DFT (r2SCAN) run on rocksalt HoAs finished: heat of formation = -1.81 eV per atom [experiment: formation enthalpy = -72.3 kcal/mol (NaCl structure)]
PBEsol+DMFT at 600 K, paramagnetic run on trigonal Sr₃NiNb₂O₉ [P3̄m1] finished: largest equal-time local moment along one axis in DMFT = 1.89 Bohr magnetons, largest long-lived local moment along one axis in paramagnetic DMFT = 1.84 Bohr magnetons, energy gap from paramagnetic DMFT = 2.7 eV